Computed values

Hf2ZrNi4P4 [Pm] was studied in r2SCAN, where its average atomic basin volume of hafnium from Bader analysis equals 12.7 Å3, its average atomic basin volume of zirconium from Bader analysis equals 12.7 Å3, its average atomic basin volume of nickel from Bader analysis equals 12.1 Å3 and its average atomic basin volume of phosphorus from Bader analysis equals 18.3 Å3.
Sr2ZnGe [P2_1/m, No. 11] was studied in r2SCAN, where its average atomic basin volume of strontium from Bader analysis equals 22.6 Å3, its average atomic basin volume of zinc from Bader analysis equals 32.7 Å3 and its average atomic basin volume of germanium from Bader analysis equals 41.3 Å3.
Within r2SCAN, Sc2IrPd3Sn4 [P-4m2] is found to have an average atomic basin volume of scandium from Bader analysis of 13.7 Å3, an average atomic basin volume of palladium from Bader analysis of 23.3 Å3, an average atomic basin volume of iridium from Bader analysis of 23.3 Å3 and an average atomic basin volume of tin from Bader analysis of 21.7 Å3.
Within r2SCAN, Ga(SH)S [Pna2_1, No. 33] is found to have an average atomic basin volume of gallium from Bader analysis of 12.8 Å3, an average atomic basin volume of hydrogen from Bader analysis of 5.4 Å3 and an average atomic basin volume of sulfur from Bader analysis of 30.0 Å3.
Within r2SCAN, Mn2Ni4Zn3 [P-3m1, No. 164] is found to have an average atomic basin volume of manganese from Bader analysis of 10.9 Å3, an average atomic basin volume of nickel from Bader analysis of 12.7 Å3 and an average atomic basin volume of zinc from Bader analysis of 11.9 Å3.
Within r2SCAN, Ta3Nb4 [I4/mmm, No. 139] is found to have an average atomic basin volume of tantalum from Bader analysis of 18.9 Å3 and an average atomic basin volume of niobium from Bader analysis of 17.4 Å3.
Within r2SCAN, Ca3Zr2NbN6 [C2/m, No. 12] is found to have an average atomic basin volume of calcium from Bader analysis of 11.5 Å3, an average atomic basin volume of zirconium from Bader analysis of 11.0 Å3, an average atomic basin volume of niobium from Bader analysis of 10.7 Å3 and an average atomic basin volume of nitrogen from Bader analysis of 14.5 Å3.
type-II clathrate CsNa2Si17 was studied in r2SCAN, where its average atomic basin volume of cesium from Bader analysis equals 34.8 Å3, its average atomic basin volume of sodium from Bader analysis equals 9.4 Å3 and its average atomic basin volume of silicon from Bader analysis equals 20.6 Å3.
CsFeMo2O8 [P-3m1] was studied in r²SCAN+U, where its average atomic basin volume of cesium from Bader analysis equals 35.4 Å3, its average atomic basin volume of iron from Bader analysis equals 7.4 Å3, its average atomic basin volume of molybdenum from Bader analysis equals 11.5 Å3 and its average atomic basin volume of oxygen from Bader analysis equals 18.1 Å3.
Within r2SCAN, Sc2Cr4Zn3C3 [C2/c, No. 15] is found to have an average atomic basin volume of scandium from Bader analysis of 10.5 Å3, an average atomic basin volume of chromium from Bader analysis of 10.4 Å3, an average atomic basin volume of zinc from Bader analysis of 17.9 Å3 and an average atomic basin volume of carbon from Bader analysis of 11.2 Å3.
Within r2SCAN, ScMn3Ge2 [P6_3/mmc, No. 194] is found to have an average atomic basin volume of scandium from Bader analysis of 12.1 Å3, an average atomic basin volume of manganese from Bader analysis of 13.7 Å3 and an average atomic basin volume of germanium from Bader analysis of 22.6 Å3.
Sc4Mg5Zr [P4/mmm, No. 123] was studied in r2SCAN, where its average atomic basin volume of scandium from Bader analysis equals 18.0 Å3, its average atomic basin volume of magnesium from Bader analysis equals 22.3 Å3 and its average atomic basin volume of zirconium from Bader analysis equals 45.8 Å3.
Within r²SCAN+rVV10, Rb2Ce2ZrSe6 [C2/m, No. 12] is found to have an average atomic basin volume of rubidium from Bader analysis of 29.5 Å3, an average atomic basin volume of cerium from Bader analysis of 21.3 Å3, an average atomic basin volume of zirconium from Bader analysis of 13.8 Å3 and an average atomic basin volume of selenium from Bader analysis of 39.2 Å3.
Within r²SCAN+U+rVV10, C4H17MnN3O10S [P-1, No. 2] is found to have an average atomic basin volume of nitrogen from Bader analysis of 15.4 Å3, an average atomic basin volume of hydrogen from Bader analysis of 2.7 Å3, an average atomic basin volume of manganese from Bader analysis of 10.2 Å3, an average atomic basin volume of carbon from Bader analysis of 8.7 Å3, an average atomic basin volume of oxygen from Bader analysis of 18.3 Å3 and an average atomic basin volume of sulfur from Bader analysis of 3.6 Å3.
Within r2SCAN, Pb2InAlS5 [Cmc2_1, No. 36] is found to have an average atomic basin volume of lead from Bader analysis of 24.3 Å3, an average atomic basin volume of indium from Bader analysis of 15.2 Å3, an average atomic basin volume of aluminum from Bader analysis of 5.2 Å3 and an average atomic basin volume of sulfur from Bader analysis of 28.5 Å3.
Within r²SCAN+U, Cs2PuI2Cl4 [C2/m, No. 12] is found to have an average atomic basin volume of cesium from Bader analysis of 41.2 Å3, an average atomic basin volume of plutonium from Bader analysis of 18.8 Å3, an average atomic basin volume of iodine from Bader analysis of 52.9 Å3 and an average atomic basin volume of chlorine from Bader analysis of 36.5 Å3.
InAsSe [Pnma, No. 62] was studied in r²SCAN+rVV10, where its average atomic basin volume of indium from Bader analysis equals 20.7 Å3, its average atomic basin volume of arsenic from Bader analysis equals 27.4 Å3 and its average atomic basin volume of selenium from Bader analysis equals 32.1 Å3.
Within r²SCAN+rVV10, Ca5Sb2Te2 [Cmce] is found to have an average atomic basin volume of calcium from Bader analysis of 15.4 Å3, an average atomic basin volume of antimony from Bader analysis of 48.0 Å3 and an average atomic basin volume of tellurium from Bader analysis of 53.2 Å3.
Within r²SCAN+rVV10, K3Sr2PaS6 [C2/m] is found to have an average atomic basin volume of potassium from Bader analysis of 21.5 Å3, an average atomic basin volume of strontium from Bader analysis of 18.9 Å3, an average atomic basin volume of protactinium from Bader analysis of 18.9 Å3 and an average atomic basin volume of sulfur from Bader analysis of 35.6 Å3.
Within r2SCAN, KNb4O6 [P4/mmm] is found to have an average atomic basin volume of potassium from Bader analysis of 16.8 Å3, an average atomic basin volume of niobium from Bader analysis of 12.4 Å3 and an average atomic basin volume of oxygen from Bader analysis of 12.6 Å3.
Within r²SCAN+rVV10, K2Mg2SeS2 [C2/m] is found to have an average atomic basin volume of potassium from Bader analysis of 22.3 Å3, an average atomic basin volume of magnesium from Bader analysis of 6.4 Å3, an average atomic basin volume of selenium from Bader analysis of 44.5 Å3 and an average atomic basin volume of sulfur from Bader analysis of 41.7 Å3.
Within r²SCAN+rVV10, CaAgSeBr [R-3m, No. 166] is found to have an average atomic basin volume of silver from Bader analysis of 20.4 Å3, an average atomic basin volume of calcium from Bader analysis of 13.8 Å3, an average atomic basin volume of selenium from Bader analysis of 29.5 Å3 and an average atomic basin volume of bromine from Bader analysis of 40.9 Å3.
Within r2SCAN, ZnGa3As4 [I-42m] is found to have an average atomic basin volume of zinc from Bader analysis of 15.9 Å3, an average atomic basin volume of gallium from Bader analysis of 16.9 Å3 and an average atomic basin volume of arsenic from Bader analysis of 28.5 Å3.
K3Mo(PO4)2 [P-3m1] was studied in r²SCAN+U, where its average atomic basin volume of potassium from Bader analysis equals 18.4 Å3, its average atomic basin volume of molybdenum from Bader analysis equals 12.4 Å3, its average atomic basin volume of phosphorus from Bader analysis equals 2.7 Å3 and its average atomic basin volume of oxygen from Bader analysis equals 15.4 Å3.